First-principles data

formula & case & method & remark & result \\
\hline
InGaZnO$_4$ quenched into the amorphous state at 3 K ps⁻¹ & O atom (of a hydroxyl; neighbours Ga at 1.87 Å (which has 4 O), Zn at 2.00 Å (4 O); H at 0.989 Å; 0.99 Å from the defect) at interstitial H (charge +1; as a hydroxyl; nearest metals Ga at 2.3 Å, Zn at 2.4 Å, Zn at 2.5 Å, Ga at 2.6 Å and Zn at 3.2 Å) & LAK with a full core hole on r2SCAN geometries & such values missed their lab check; a learned potential made the glass & shift of the onset of the O K-edge absorption (relative to the same atom without the defect) 1.41 eV; shift of the centroid of the O K-edge absorption (relative to the same atom without the defect) 1.15 eV \\
amorphous In-Ga-Zn oxide (In:Ga:Zn = 1:1:2) & O atom (neighbours Zn at 2.00 Å (which has 4 O), In at 2.17 Å (5 O), In at 2.27 Å (5 O), In at 2.28 Å (5 O); 2.82 Å from the defect) at an O vacancy (charge +2; the missing O was bonded to 1 In, 1 Ga and 2 Zn; nearest metals Zn at 1.8 Å, In at 2.3 Å, Zn at 2.5 Å, Zn at 3.0 Å and Ga at 3.1 Å) & r2SCAN with half a core hole & such values missed their lab check; a learned potential made the glass; includes a lasting rearrangement of the glass & shift of the onset of the O K-edge absorption (relative to the same atom without the defect) 0.01 eV; shift of the centroid of the O K-edge absorption (relative to the same atom without the defect) -0.11 eV \\
a-In$_2$O$_3$ & O atom (neighbours In at 2.16 Å (which has 5 O), In at 2.16 Å (5 O), In at 2.23 Å (5 O), In at 2.28 Å (5 O); 2.29 Å from the defect) at an O vacancy (charge +2; the missing O was bonded to 4 In; nearest metals In at 2.2 Å, In at 2.4 Å, In at 2.4 Å, In at 2.7 Å and In at 4.0 Å) & r2SCAN with a full core hole & such values missed their lab check; a learned potential made the glass & shift of the onset of the O K-edge absorption (relative to the same atom without the defect) 0.14 eV; shift of the centroid of the O K-edge absorption (relative to the same atom without the defect) -0.29 eV \\
non-crystalline In-Zn oxide of metal composition In:Zn = 1:3 & O atom (neighbours Zn at 1.88 Å (which has 4 O), Zn at 2.02 Å (5 O), Zn at 2.06 Å (4 O), In at 2.32 Å (4 O); 3.4 Å from the defect) at an O vacancy (charge 0; the missing O was bonded to 1 In and 3 Zn; nearest metals Zn at 1.7 Å, In at 1.9 Å, Zn at 1.9 Å, Zn at 2.2 Å and Zn at 3.0 Å) & LAK with a full core hole on r2SCAN geometries & such values missed their lab check; a learned potential made the glass; it may ionize in a larger cell & shift of the onset of the O K-edge absorption (relative to the same atom without the defect) 0.01 eV; shift of the centroid of the O K-edge absorption (relative to the same atom without the defect) 0.14 eV \\
non-crystalline In–Ga–Zn oxide with [In]:[Ga]:[Zn] = 4:1:1 & O atom (of a hydroxyl; neighbours In at 2.13 Å (which has 5 O), In at 2.25 Å (6 O), In at 2.53 Å (6 O); H at 0.978 Å; 0.98 Å from the defect) at interstitial H (charge +1; as a hydroxyl; nearest metals In at 2.4 Å, In at 2.6 Å, In at 2.7 Å, Zn at 2.7 Å and In at 3.1 Å) & r2SCAN with half a core hole & such values missed their lab check; a learned potential made the glass & shift of the onset of the O K-edge absorption (relative to the same atom without the defect) 2.33 eV; shift of the centroid of the O K-edge absorption (relative to the same atom without the defect) 1.50 eV \\
non-crystalline In–Ga–Zn oxide with [In]:[Ga]:[Zn] = 1:1:4 & hydroxyl's O at interstitial H (charge +1) & LAK with a full core hole on r2SCAN geometries & such values missed their lab check; a learned potential made the glass; some sites include a lasting rearrangement of the glass & shift of the onset of the O K-edge absorption (relative to the same atom without the defect, mean over the 3 sites where it's bonded to 1 Ga and 2 Zn) 1.85 eV; shift of the onset of the O K-edge absorption (relative to the same atom without the defect, mean over the 4 sites where it's bonded to 1 In and 2 Zn) 2.06 eV; shift of the onset of the O K-edge absorption (relative to the same atom without the defect, mean over the 3 sites where it's bonded to 3 Zn) 1.95 eV; shift of the centroid of the O K-edge absorption (relative to the same atom without the defect, mean over 15 sites) 0.99 eV; shift of the centroid of the O K-edge absorption (relative to the same atom without the defect, lowest of 15 sites) 0.46 eV; shift of the centroid of the O K-edge absorption (relative to the same atom without the defect, highest of 15 sites) 1.51 eV \\
non-crystalline In–Ga–Zn oxide with [In]:[Ga]:[Zn] = 3:1:1 & O atom (neighbours In at 2.01 Å (which has 5 O), In at 2.08 Å (6 O), In at 2.16 Å (5 O); 2.69 Å from the defect) at an O vacancy (charge +2; the missing O was bonded to 2 In and 2 Zn; nearest metals Zn at 2.2 Å, In at 2.4 Å, In at 2.5 Å, Zn at 2.7 Å and Ga at 3.4 Å) & r2SCAN with a full core hole & such values missed their lab check; a learned potential made the glass & shift of the onset of the O K-edge absorption (relative to the same atom without the defect) -0.32 eV; shift of the centroid of the O K-edge absorption (relative to the same atom without the defect) 0.03 eV \\
amorphous Ga2O3 & O atom (of a hydroxyl; neighbours Ga at 1.92 Å (which has 4 O), Ga at 1.93 Å (5 O); H at 0.968 Å; 0.97 Å from the defect) at interstitial H (charge +1; as a hydroxyl; nearest metals Ga at 2.5 Å, Ga at 2.6 Å, Ga at 2.9 Å, Ga at 3.0 Å and Ga at 3.3 Å) & r2SCAN with a full core hole & such values missed their lab check; a learned potential made the glass & shift of the onset of the O K-edge absorption (relative to the same atom without the defect) 1.98 eV; shift of the centroid of the O K-edge absorption (relative to the same atom without the defect) 0.81 eV \\